Computed values

In substituting for Cd (site 7 of 8) in Cd8SSe7 (space group P3m1) (1 in 24) was studied in r2SCAN meta-GGA, where its substitution energy equals 0.92 eV.

A platinum dopant on an aluminum site in TiSi2-type RuAl2 (1 out of 16) was studied in HSE06 hybrid DFT (remark: doubtful: it includes the strain energy of another functional's geometry), where its substitution energy equals 1.82 eV.

Within r2SCAN meta-GGA, a bismuth dopant on an antimony site in BaLaPd2Sb2 (space group P-3m1) (1 out of 8) is found to have a substitution energy of 0.63 eV.

An arsenic dopant on a sulfur site (4-fold site) in BaCo2S3 (space group Cmcm) (1 out of 12) was studied in r²SCAN+rVV10 (remark: doubtful: it includes the strain energy of another functional's geometry), where its substitution energy equals 0.92 eV.

Within DFT-LDA, Pd substituting for Ag in SrAu2Ag2 (space group I4/mmm) (1 in 10) (remark: doubtful: it includes the strain energy of another functional's geometry) is found to have a substitution energy of -0.27 eV.

V substituting for Si in Hf2GeSiO8 (space group Cmm2) (1 in 4) was studied in DFT (PBEsol), where its substitution energy equals 0.72 eV.

S substituting for Te (site 3 of 4) in Cd2ZnSeTe2 (space group P3m1) (1 in 16) was studied in PET-OMat-S (machine-learned potential), where its substitution energy equals -0.42 eV.

Within optPBE-vdW, a gold dopant on a palladium site (next to 1 As) in V2Pd8As (space group P-1) (1 out of 24) is found to have a substitution energy of 0.47 eV.

Within r2SCAN meta-GGA, Zr substituting for Sb (site 2 of 2) in hexagonal GeSb4Te7 (space group P-3m1) (1 in 16) (remark: doubtful: it includes the strain energy of another functional's geometry) is found to have a substitution energy of -1.88 eV.

A lead dopant on a phosphorus site (3-fold site) in MgP2 (space group Cmce) (1 out of 48) was studied in MS1 (remark: doubtful: it includes the strain energy of another functional's geometry), where its substitution energy equals 2.44 eV.

Ni substituting for Pt in CoPt3 (space group Pm-3m) (1 in 24) was studied in DFT (PBEsol), where its substitution energy equals 0.03 eV.

A nitrogen dopant on a carbon site in MgTi2C (space group R-3m) (1 out of 7) was studied in DFT (PBEsol), where its substitution energy equals -2.03 eV.